DFT results

| Formula | Symmetry | System | Functional | Remark | Width-normalized ballistic conductance at ΔE_F = -0.2 eV [G₀/nm] | Width-normalized ballistic conductance at ΔE_F = -0.1 eV [G₀/nm] | Width-normalized ballistic conductance at ΔE_F = +0.1 eV [G₀/nm] | Width-normalized ballistic conductance at ΔE_F = +0.2 eV [G₀/nm] |
|---|---|---|---|---|---|---|---|---|
| cubic trimolybdenum silicide (Mo3Si) | Pm-3n, cubic | free-standing (110) slab, 0.43 nm thick,, 5 atomic layers, both faces Si-terminated, 300 K, current along [1-10] | PBEsol on rescaled r²SCAN geometries | not checked against measurements | 5.60 | 4.78 | 3.41 | 3.68 |